Compound, Symmetry, Case, Functional, Result
NbPt, P4/nmm, -, SevenNet-l3i5 (machine-learned potential), bulk modulus 220 GPa
Ga2TeSe, P-6m2, -, SCAN+rVV10, energy of formation -0.44 eV per atom
IrPtNi2Al4, "R-3m, no. 166", -, AM05, energy of formation -0.81 eV per atom
PN2Br5, "P1, no. 1", -, r²SCAN+D3(BJ), volume 31.1 Å³ per atom
CaSn2Bi2, R-3m, -, PBEsol, density of states within about 0.2 eV of the Fermi level 0.096 states/eV per atom; shear modulus (Hill average) 22.80 GPa; Young's modulus (Hill average) 57.38 GPa; elastic constant C11 77.08 GPa; elastic constant C12 24.26 GPa; elastic constant C13 28.45 GPa
CoNi7Si2Ge2, "Pm, no. 6", -, vdW-DF2, density of states within about 0.4 eV of the Fermi level 0.453 states/eV per atom
As2SO2, C2, +4.5% biaxial strain in the (001) plane, PET-MAD-S 1.6+D3(BJ) (machine-learned potential), volume 20.7 Å³ per atom
Zr3Pd5, "P4/mmm, no. 123", +2.25% strain applied along the [110] axis, PET-OMat-S (machine-learned potential), "energy relative to the unstrained cell 5.329 meV/atom; uniaxial stress, positive in tension 4.239 GPa"